First-principles data

When the reaction AsH(CF3)(g) + e⁻ → AsH⁺(g) + CF3(g) + 2e⁻ is calculated with B2GP-PLYP-D3(BJ)//ωB97X-D3(BJ) (remark: not checked against measurements), the thermochemical threshold Eth(0 K) is 11.92 eV.
When the gas-phase dissociative ionization e⁻ + SnF4(NHMe2) → SnF3(NHMe2)⁺ + F + 2 e⁻ is calculated with r2SCAN-D4//ωB97X-D3(BJ) (remark: not checked against measurements), the thermochemical threshold Eth(0 K) is 12.21 eV.
When the Ni⁺ + Br⁻ ion-pair channel in gas-phase electron–NiBr collisions is calculated with PBE0-D3(BJ)//ωB97X-D3(BJ) (remark: not checked against measurements), the thermochemical threshold Eth(0 K) is 7.87 eV.
When the gas-phase ion-pair formation e⁻ + Bi(vinyl)2 → Bi(vinyl)⁺ + C2H3⁻ + e⁻ is calculated with r2SCAN-D4//ωB97X-D3(BJ) (remark: not checked against measurements), the thermochemical threshold Eth(0 K) is 9.14 eV.
We ran CCSD(T)//ωB97X-D3(BJ) on the gas-phase dissociative electron attachment e⁻ + TiEtCl3 → TiCl3 + C2H5⁻ (remark: not checked against measurements; some of this molecule's thresholds have a large triples correction) and found that its thermochemical threshold Eth(0 K) is 2.53 eV.
When the gas-phase dissociative ionization e⁻ + Rh(hfac) → Rh⁺ + hfac + 2 e⁻ (hfac: hexafluoroacetylacetonato) is calculated with r2SCAN-D4//ωB97X-D3(BJ) (remark: not checked against measurements; a ground state's spin is unsure; an atom's spin-orbit lowering may be too small), the thermochemical threshold Eth(0 K) is 11.48 eV.
When I⁻ formation from gas-phase HfI by electron attachment with loss of atomic Hf is calculated with PBE0-D3(BJ)//ωB97X-D3(BJ) (remark: not checked against measurements; an atom's spin-orbit lowering may be too small), the thermochemical threshold Eth(0 K) is 0.49 eV.
We ran PBE0-D3(BJ)//ωB97X-D3(BJ) on the gas-phase dissociative ionization e⁻ + SiMe2(NHtBu) → SiMe(NHtBu) + CH3⁺ + 2 e⁻ (remark: not checked against measurements) and found that its thermochemical threshold Eth(0 K) is 12.13 eV.
We ran CCSD(T)//ωB97X-D3(BJ) on the gas-phase dissociative electron attachment e⁻ + BMe2(OEt) → BMe(OEt) + CH3⁻ (remark: not checked against measurements) and found that its thermochemical threshold Eth(0 K) is 4.29 eV.
We ran r2SCAN-D4//ωB97X-D3(BJ) on the gas-phase dissociative electron attachment e⁻ + GeCl2(OH) → GeCl(OH) + Cl⁻ (remark: not checked against measurements) and found that its thermochemical threshold Eth(0 K) is -1.54 eV.
When dissociative electron ionisation of an isolated MnH(CO)3 molecule into Mn(CO)3⁺, atomic hydrogen and 2 outgoing electrons is calculated with ωB97M-V//ωB97X-D3(BJ) (remark: not checked against measurements; a ground state's spin is unsure), the thermochemical threshold Eth(0 K) is 8.83 eV.
When the gas-phase dissociative ionization e⁻ + ZrF4(thf) → ZrF4 + THF⁺ + 2 e⁻ (thf: tetrahydrofuran) is calculated with ωB97M-V//ωB97X-D3(BJ) (remark: not checked against measurements), the thermochemical threshold Eth(0 K) is 10.23 eV.
When the gas-phase dissociative ionization e⁻ + RhCp(CO)(py) → RhCp(CO) + pyridine⁺ + 2 e⁻ (py: pyridine) is calculated with r2SCAN-D4//ωB97X-D3(BJ) (remark: not checked against measurements; a ground state's spin is unsure), the thermochemical threshold Eth(0 K) is 10.45 eV.
We ran CCSD(T)//ωB97X-D3(BJ) on the gas-phase dissociative ionization e⁻ + GaMe2(OSiH3) → GaMe(OSiH3)⁺ + CH3 + 2 e⁻ (remark: not checked against measurements) and found that its thermochemical threshold Eth(0 K) is 9.88 eV.
When the gas-phase dissociative ionization e⁻ + VO(OiPr)2 → V(OiPr)2 + O⁺ + 2 e⁻ is calculated with ωB97M-V//ωB97X-D3(BJ) (remark: not checked against measurements), the thermochemical threshold Eth(0 K) is 19.58 eV.
When the gas-phase dissociative electron attachment e⁻ + AuCl3 → AuCl2 + Cl⁻ is calculated with CCSD(T)//ωB97X-D3(BJ) (remark: not checked against measurements), the thermochemical threshold Eth(0 K) is -2.21 eV.
We ran CCSD(T)//ωB97X-D3(BJ) on the reaction SiH(SH)(g) + e⁻ → SiH⁺(g) + SH(g) + 2e⁻ (remark: not checked against measurements) and found that its thermochemical threshold Eth(0 K) is 11.69 eV.
When the gas-phase dissociative electron attachment e⁻ + BH2Br → BH2⁻ + Br is calculated with ωB97M-V//ωB97X-D3(BJ) (remark: not checked against measurements; a ground state's spin is unsure), the thermochemical threshold Eth(0 K) is 4.27 eV.
We ran B2GP-PLYP-D3(BJ)//ωB97X-D3(BJ) on the gas-phase ion-pair formation e⁻ + VO(OiPr)3 → V(OiPr)3⁺ + O⁻ + e⁻ (remark: not checked against measurements) and found that its thermochemical threshold Eth(0 K) is 11.57 eV.
We ran ωB97M-V//ωB97X-D3(BJ) on the gas-phase dissociative electron attachment e⁻ + WF5(SMe) → WF4(SMe) + F⁻ (remark: not checked against measurements) and found that its thermochemical threshold Eth(0 K) is 0.70 eV.
When dissociative electron capture by gaseous WCl3Br to give WCl3 + Br⁻ is calculated with B2GP-PLYP-D3(BJ)//ωB97X-D3(BJ) (remark: not checked against measurements), the thermochemical threshold Eth(0 K) is 0.13 eV.
We ran PBE0-D3(BJ)//ωB97X-D3(BJ) on the gas-phase ion-pair dissociation e⁻ + InHI2 → InHI⁺ + I⁻ + e⁻ (remark: not checked against measurements) and found that its thermochemical threshold Eth(0 K) is 6.90 eV.
When the gas-phase dissociative ionization e⁻ + nPrCOOH → CH2C(O)OH⁺ (rearranged) + C2H5 + 2 e⁻ (parent molecule: butyric acid) is calculated with r2SCAN-D4//ωB97X-D3(BJ), the thermochemical threshold Eth(0 K) is 11.68 eV.
We ran B2GP-PLYP-D3(BJ)//ωB97X-D3(BJ) on the gas-phase dissociative ionization e⁻ + Te(OH)(OEt) → Te(OH)⁺ + OEt + 2 e⁻ (remark: not checked against measurements; a structure keeps a stray imaginary mode) and found that its thermochemical threshold Eth(0 K) is 10.91 eV.
We ran r2SCAN-D4//ωB97X-D3(BJ) on the gas-phase dissociative electron attachment e⁻ + WCl5(OMe2) → WCl4(OMe2) + Cl⁻ (remark: not checked against measurements) and found that its thermochemical threshold Eth(0 K) is -0.60 eV.
We ran B2GP-PLYP-D3(BJ)//ωB97X-D3(BJ) on the gas-phase dissociative electron attachment e⁻ + AlH(tBu) → AlH + tBu⁻ (remark: not checked against measurements) and found that its thermochemical threshold Eth(0 K) is 1.57 eV.
We ran PBE0-D3(BJ)//ωB97X-D3(BJ) on the gas-phase dissociative electron attachment e⁻ + WCpH → WH⁻ + Cp (remark: not checked against measurements) and found that its thermochemical threshold Eth(0 K) is 3.24 eV.
When dissociative electron capture by gaseous RuO3F2 to give RuO3F + F⁻ is calculated with B2GP-PLYP-D3(BJ)//ωB97X-D3(BJ) (remark: not checked against measurements; the double hybrid and the other functionals disagree), the thermochemical threshold Eth(0 K) is -2.30 eV.
When the gas-phase dissociative electron attachment e⁻ + ZrCp(OH)2 → ZrCp(OH) + OH⁻ is calculated with B2GP-PLYP-D3(BJ)//ωB97X-D3(BJ) (remark: not checked against measurements), the thermochemical threshold Eth(0 K) is 3.74 eV.
We ran B2GP-PLYP-D3(BJ)//ωB97X-D3(BJ) on the gas-phase dissociative electron attachment e⁻ + Sn(SMe)4 → Sn(SMe)3⁻ + SMe (remark: not checked against measurements) and found that its thermochemical threshold Eth(0 K) is -0.12 eV.
We ran r2SCAN-D4//ωB97X-D3(BJ) on the gas-phase ion-pair formation e⁻ + BH(NMe2)2 → BH(NMe2)⁺ + NMe2⁻ + e⁻ (remark: not checked against measurements) and found that its thermochemical threshold Eth(0 K) is 10.58 eV.
We ran PBE0-D3(BJ)//ωB97X-D3(BJ) on the gas-phase dissociative electron attachment e⁻ + Ge(OH)(dmap) → Ge(OH)⁻ + dmap (dmap: 1-dimethylamino-2-propoxo) (remark: not checked against measurements) and found that its thermochemical threshold Eth(0 K) is 3.57 eV.